PBEsol on r²SCAN+rVV10 geometries predicts that a free-standing (001) film of 6 cation layers cut from monoclinic (P21/c) HfO2 (2×1 cell, bare) (remark: not checked against measurements) has a surface energy σ (mean of both faces) of 1.70 J/m², a ΔE vs. bulk monoclinic (P21/c) of 466.0 meV per cation and a magnitude of the vacuum-level offset between the two faces of 0.00 eV.
LDA on r²SCAN+rVV10 geometries gives a freestanding Hf$_{0.5}$Zr$_{0.5}$O$_2$ membrane with (100) faces and 6 cation layers, derived from the antipolar orthorhombic Pbca polymorph (top and bottom each with 2 replacement(s) of one O by 2 F per 27 Å² cell, alternating atomic layers of Hf and Zr, (hkl) in the 10.0 × 5.2 × 5.1 Å setting) (remark: not checked against measurements) a surface energy σ (mean of both faces, relative to the crystal and free HF and H2O at 0 K) of -1.05 J/m², an energy with respect to the bulk monoclinic (P21/c) phase and isolated HF and H$_2$O molecules at 0 K of -263.1 meV per cation, a total energy of the corresponding bulk phase relative to the bulk m-phase (P21/c) of 26.8 meV per cation, an energy of the exchange reaction between the bare film and HF, evolving H$_2$O, per O replaced by 2 F (negative if exothermic) of -2.568 eV and a magnitude of the vacuum-level offset between the two faces of 0.00 eV.
one-shot HSE06 on r²SCAN+rVV10 orbitals and geometries gives an unsupported (100) nanosheet comprising 6 cationic layers of orthorhombic Pbcn-ZrO$_2$ (indices based on a 5.0 × 5.6 × 5.2 Å unit cell, bare surfaces) (remark: not checked against measurements; the Pbcn crystal isn't quite a minimum; it may have no barrier to the lower form; only metastable) a surface energy σ (mean of both faces) of 2.06 J/m² and a ΔE vs. bulk monoclinic (P21/c) of 733.2 meV per cation.